{"formula": "NaZnAsO4", "sg": "I-4", "case": "-2% uniaxial strain along [100]", "xc": "HSE06 hybrid DFT", "theoretical band gap [eV]": 4.99}
{"formula": "WRu3N4", "sg": "Cmm2", "xc": "PET-OMat-S (machine-learned potential)", "energy of formation [eV per atom]": 0.30}